DFT results

According to DFT-PBEsol, SrTiO3 (perovskite, 4 f.u. cell, 1 La in place of Sr, 1 Al in place of Ti) (lowest arrangement found, (001) film clamped to the lattice of SrMoO3, space group P1, pseudocubic axes a ≤ b, single domain at 0 K and fixed strain) (remark: the same calculation in r2SCAN+rVV10 missed its lab check; for one orientation of the dopants; the cell is polar, so this may be a frozen ferroelectric's response; omits the quantum motion that keeps real SrTiO3 non-polar) has an effective dielectric constant perpendicular to the film plane over a ±1 MV/cm field range of 52.4, a change in out-of-plane polarization from 0 to 1 MV/cm, for the stiffer sign of the field of 4.47 μC/cm² and an electrostatic energy density stored at 1 MV/cm in the dielectrically stiffer direction along the film normal of 2.21 J/cm³. At the scalar-relativistic r²SCAN level, an isolated pair of neutral Cu and In atoms (lowest electronic state found, the interaction energy over the bare nuclei's repulsion) (remark: not checked against measurements) shows a φ(r = 0.7 Å) of 0.0222, a φ(r = 0.8 Å) of 0.0155, a φ(r = 0.9 Å) of 0.0110, a φ(r = 1 Å) of 0.00777, a φ(r = 1.1 Å) of 0.00538 and a φ(r = 1.2 Å) of 0.00368. At the scalar-relativistic r²SCAN level, a neutral La atom interacting with a neutral Pt atom in vacuum (lowest electronic state found) shows an energy of the second-lowest electron configuration found relative to the lowest at r = 1.1 Å of 0.34 eV, an energy of the second-lowest electron configuration found relative to the lowest at r = 1.2 Å of 0.43 eV, an energy of the second-lowest electron configuration found relative to the lowest at r = 1.3 Å of 0.41 eV, an energy of the second-lowest electron configuration found relative to the lowest at r = 1.4 Å of 0.31 eV, an energy of the second-lowest electron configuration found relative to the lowest at r = 1.5 Å of 0.16 eV and an energy of the second-lowest electron configuration found relative to the lowest at r = 1.6 Å of 0.01 eV. At the DFT-r2SCAN level, a vanadium-for-zirconium substitution in polar orthorhombic zirconium dioxide shows a nearest-neighbour V–O distance, charge state -2 of 2.07 angstrom and an off-centre displacement of the V atom at charge -2 of 0.28 angstrom. According to DFT-r2SCAN, V-substituted orthorhombic Pca2_1 Hf0.5Zr0.5O2 (V on 12.5% of cation sites) compensated by vacancies on 3.12% of cation sites (stress-free, one quasi-random Zr14Hf13V4O64 cell, single domain, axis 1 the long one and 3 along the polarization as counted from fluorite) (remark: not checked against measurements; the polar phase is strongly distorted) has an elastic stiffness constant C44 of 62 GPa, an elastic stiffness constant C55 of 21 GPa and an elastic stiffness constant C66 of 62 GPa. At the PBEsol on HSE06 geometries level, a silicon-on-nitrogen antisite defect next to a vacant nitrogen site in β-silicon nitride (charge -1, spin 1/2, on the N site with 3 Si at a mean 1.74 Å and the N site with 3 Si at a mean 1.74 Å, about C1 symmetry, nucleus: N with 3 Si at 1.71 to 1.77 Å, 4.65 Å from the atom with the most spin) (remark: this charge is never the stable one) shows an a_iso(¹⁴N) of 9.29 MHz, a ¹⁴N dipolar HFCC A_dip (A∥ = A_iso + 2A_dip) of 1.99 MHz, a ¹⁴N quadrupole coupling constant e²qQ/h of -1.72 MHz and a net spin within the atom's Voronoi cell of 0.040 electrons. According to RPBE, an adsorbed gold cluster of 3 atoms on clean TaC(100) (unreacted with the surface) (remark: the same calculation in r2SCAN+rVV10 missed its lab check) has an energy of the heaped or upright form less the flat-lying form of 0.23 eV. At the RPBE at r²SCAN's lattice level, interstitial H next to interstitial O in β-Ga2O3 in C2/m (charge +1, at a 3-fold site of O, C1 symmetry, local vibrational mode: the highest of 4, mainly a stretch of O-H) (remark: rough, as the stretch pulls hard on its neighbours) shows a harmonic wavenumber for a supercell of 80 lattice sites with single-k-point sampling of 2630 cm⁻¹.